the gas-phase reaction Sn(NHtBu)4 → Sn(NH2)(NHtBu)3 + Me2C=CH2 | ωB97M(2)//PBE0-D3(BJ) (remark: not checked against measurements) | heat of reaction at 298 K (ΔH, negative if exothermic) 66.7 kJ/mol
the gas-phase reaction TaCl4(NEtMe) → TaHCl4 + MeN=CHMe | CCSD(T)//PBE0-D3(BJ) (remark: not checked against measurements) | heat of reaction at 298 K (ΔH, negative if exothermic) 197.9 kJ/mol
gas-phase reaction Al(N(CH3)2)2(acac) → Al(N(CH3)2)2(CH3) + CH3C(O)CHCO, acac: acetylacetonate | RPBE//PBE0-D3(BJ) (remark: not checked against measurements) | ΔH_rxn at 298 K 253.9 kJ/mol
gas-phase reaction AlH(N(CH3)2)2 → AlH2(N(CH3)2) + CH3NCH2 | ωB97M(2)//PBE0-D3(BJ) (remark: the same calculation in ωB97M-V missed its lab check) | ΔH_rxn at 298 K 167.5 kJ/mol
the gas-phase reaction SiH3Cl + NH3 → SiH2Cl(NH2) + H2 | CCSD(T)//PBE0-D3(BJ) | heat of reaction at 298 K (ΔH, negative if exothermic) -54.4 kJ/mol
gas-phase reaction cyclo[C(CH3)CH2CH2CHCHCH] → cyclo[C(CH2)CH2CHCHCHCH] + H2 | RPBE//PBE0-D3(BJ) (remark: not checked against measurements) | ΔH_rxn at 298 K 92.8 kJ/mol
gas-phase reaction InMe2(OiPr) → InHMe2 + Me2CO | ωB97M(2)//PBE0-D3(BJ) (remark: not checked against measurements) | heat of reaction at 298 K (ΔH, negative if exothermic) 96.1 kJ/mol
the gas-phase reaction SiCl3N(C(CH3)(NCH(CH3)2))(CH(CH3)2) → SiCl3NHCH(CH3)2 + CH3CH(CH3)NCCH2 | CCSD(T)//PBE0-D3(BJ) (remark: not checked against measurements) | ΔH_rxn at 298 K 139.7 kJ/mol
gas-phase reaction CH3NCHC(CH2)OH → CH2CCHNCH2 + H2O | CCSD(T)//PBE0-D3(BJ) (remark: not checked against measurements) | ΔH_rxn at 298 K 145.8 kJ/mol
gas-phase reaction Ni(tmeda)Cl2 → Ni(tmeda)Cl + Cl, tmeda: tetramethylethylenediamine | CCSD(T)//PBE0-D3(BJ) (remark: not checked against measurements) | ΔH_rxn at 298 K 342.7 kJ/mol
gas-phase reaction AlI → Al + I | r2SCAN-D4//PBE0-D3(BJ) (remark: not checked against measurements) | ΔH_rxn at 298 K 352.1 kJ/mol
gas-phase oxygen atom transfer reaction Ru(C6H6) + N2O → RuO(C6H6) + N2 | PBE0-D3(BJ)//ωB97X-D3(BJ) (ωB97X-V for some structures) (remark: the same calculation in ωB97M-V missed its lab check on transition metals' reaction enthalpies) | heat of reaction ΔH at 298 K -289.8 kJ/mol
gas-phase reaction Sb(NMe2)3 → SbH(NMe2)2 + MeN=CH2 | ωB97M(2)//PBE0-D3(BJ) (remark: not checked against measurements) | heat of reaction at 298 K (ΔH, negative if exothermic) 111.3 kJ/mol
gas-phase reaction Rh(CH2CHCH2)(CO)2 → Rh(CH2CHCH2)(CO) + CO | PBE0-D3(BJ) (remark: not checked against measurements) | ΔH_rxn at 298 K 199.0 kJ/mol | ΔS_rxn (298 K, 1 bar) 156 J/(mol K)
MoI4 + NH3 → MoH(NH2)I4 (gas phase, oxidative addition) | PBE0-D3(BJ)//ωB97X-D3(BJ) (remark: the same calculation in ωB97M-V missed its lab check on transition metals' reaction enthalpies) | heat of reaction ΔH at 298 K 87.3 kJ/mol
Ru(CH2CHCHCH2)(CO)2 + HI → RuH(CH2CHCHCH2)I(CO)2 (gas phase, oxidative addition) | PW6B95-D3(BJ)//ωB97X-D3(BJ) (remark: the same calculation in ωB97M-V missed its lab check on transition metals' reaction enthalpies; a species has a lower, rearranged form; the path may end in a higher isomer of the product) | heat of reaction ΔH at 298 K -139.4 kJ/mol